We ran LAK on a (100)-cut slab of barium hydride chloride (≈9-Å-thick layer) and found that its computed bandgap energy is 4.15 eV.